Simulation summary

Calculations on C3Hf2Nb2 (C2/m) with hybrid DFT (HSE06) yield a density of states within about 0.2 eV of the Fermi energy of 0.258 states/eV per atom. Calculations on the (10-10) face of Sc2TiZn6 (P6/mmm) (19.2 Å thin film) with DFT (r2SCAN) yield a total magnetic moment per atom of 0.19 μ_B/atom. Calculations on Cd substituting for Al (site 2 of 2) in La9Al3N2 (P-3m1) (1 in 6) with rev-vdW-DF2 (remark: doubtful: it includes the strain energy of another functional's geometry) yield an energy of substitution of 0.17 eV. With PET-OMat-S (machine-learned potential), we obtain for a neutral V_As center (site 3 of 4) in As2Be (P2_1/c) (As-rich environment, 48 atoms per supercell) an energy of formation of 2.60 eV. With MS1, we obtain for a neutral V_Ge center in GeSiSn2 (I-42d) (supercell of 32 atoms) a calculated occupied-unoccupied gap of 0.000 eV. Calculations on CaNi5Sc4 (P4/mmm) with hybrid DFT (HSE06) yield a calculated band gap of 0.00 eV. With PET-MAD-S 1.6 (machine-learned potential), we obtain for NbRh2Zn (I4/mmm) (remark: doubtful: it relaxed to a cell whose proportions differ from the given one's by over 8%; without LO-TO splitting) a highest-frequency Γ mode without LO–TO splitting of 225 cm-1. Calculations on an In_Ru center in B2 RuTi (1/16 substitution) with hybrid DFT (HSE06) yield a density of states within about 0.4 eV of the Fermi energy of 0.192 states/eV per atom. With DD-RSH-CAM, we obtain for Pd substituting for Ti (5-fold site) in TiO2(B) (C2/m) (1 in 12) a calculated widest DOS gap near the Fermi level EF of 4.635 eV and a calculated occupied-unoccupied gap of 4.635 eV. As measured, TiO2 (TiO2 (B), C2/m) has a band gap of 3.0 eV (n-type). With hybrid DFT (HSE06), we obtain for a neutral V_O center (3-fold site) in O6RbScSe2 (P6_3mc) (40-atom supercell, referenced to the pure elements) an energy of formation of 2.83 eV. With r2SCAN+rVV10, we obtain for a Ru_Fe center in Fe2NNiPt (P4/mmm) (1/12 substitution) a density of states within about 0.4 eV of the Fermi energy of 0.613 states/eV per atom, a DOS spin polarization near EF of -59.73 %, a cell spin magnetic moment of 38.98 μB and a maximum local spin moment of 2.941 μB. Calculations on a neutral C_i center in As3Ca2Mg5N2 (I4/mmm) (24-atom supercell, referenced to the pure elements) with r2SCAN+rVV10 (remark: doubtful: it includes the strain energy of another functional's geometry) yield an energy of formation of 2.33 eV. Calculations on the (11-20) surface of MgCd4Te5 (R3m) (9.2 Å film) with hybrid DFT (HSE06) yield a calculated Eg (direct) of 2.380 eV. With DFT-PBEsol, we obtain for a neutral V_Sc center in InMgSc2 (Cmcm) (32-atom supercell, referenced to the pure elements) an energy of formation of 1.59 eV. Calculations on the (010) surface of Co6GaAl5 (Cmmm) (18.0 Å film) with DFT (LDA) yield a density of states within about 0.2 eV of the Fermi energy of 0.504 states/eV per atom. With optB88-vdW, we obtain for the (0001) face of hexagonal InNi3 (8.3 Å thin film) (remark: doubtful) a total magnetic moment per atom of 0.22 μ_B/atom.